## splitting of a free NbF$_2$Cl$_3$ molecule into neutral NbF$_2$Cl$_2$ and Cl fragments
B2GP-PLYP-D3(BJ)//ωB97X-D3(BJ) results
remark: not checked against measurements
bond dissociation energy at 0 K: 3.31 eV

## gas-phase dissociation AsH2Et → AsH2 + C2H5
PBE0-D3(BJ)//ωB97X-D3(BJ) results
remark: not checked against measurements
bond dissociation energy at 0 K: 2.50 eV

## splitting of a free AlHFCl molecule into neutral AlHF and Cl fragments
PBE0-D3(BJ)//ωB97X-D3(BJ) results
remark: not checked against measurements
bond dissociation energy at 0 K: 4.95 eV

## splitting of a free CH$_3$F molecule into neutral CH$_2$F and H fragments
B2GP-PLYP-D3(BJ)//ωB97X-D3(BJ) results
remark: not checked against measurements
bond dissociation energy at 0 K: 4.20 eV

## gas-phase dissociation PhEt → Ph + C2H5, parent molecule: ethylbenzene
CCSD(T)//ωB97X-D3(BJ) results
remark: not checked against measurements
bond dissociation energy at 0 K: 4.35 eV

## gas-phase ScF homolysis to Sc and F
PBE0-D3(BJ)//ωB97X-D3(BJ) results
remark: not checked against measurements
bond dissociation energy at 0 K: 6.15 eV

## cleavage of the SnH$_2$–PH$_3$ bond in gas-phase SnH$_2$(PH$_3$)
CCSD(T)//ωB97X-D3(BJ) results
remark: not checked against measurements
bond dissociation energy at 0 K: 0.58 eV

## gas-phase dissociation Si(iPr)F3 → Si(iPr)F2 + F
ωB97M-V//ωB97X-D3(BJ) results
remark: not checked against measurements
bond dissociation energy at 0 K: 7.03 eV

## gas-phase dissociation InMe(OH2) → InMe + H2O
ωB97M-V//ωB97X-D3(BJ) results
remark: not checked against measurements
bond dissociation energy at 0 K: 0.23 eV

## the gas-phase dissociation AuCl(PMe3) → Au(PMe3) + Cl
r2SCAN-D4//ωB97X-D3(BJ) results
remark: not checked against measurements
bond dissociation energy at 0 K: 4.66 eV

## gas-phase dissociation InMe2Cl → InMe2 + Cl
r2SCAN-D4//ωB97X-D3(BJ) results
remark: not checked against measurements
bond dissociation energy at 0 K: 4.29 eV

## splitting of a free GeHCl molecule into neutral GeCl and H fragments
ωB97M-V//ωB97X-D3(BJ) results
remark: not checked against measurements
bond dissociation energy at 0 K: 2.77 eV